Simulation summary

crystal  symmetry  system  functional  surface energy [J/m^2]  experiment
NbW3  Cmmm  (010) face, 9.0-Å-thick slab  PET-MAD-S 1.6 (machine-learned potential)  3.19  -
bcc Mo  -  (111) face, 7.2-Å-thick slab  MACE-MPA-0 (machine-learned potential)  3.25  Mo (Im-3m): mean surface energy = 1.96 J/m² (at melting point)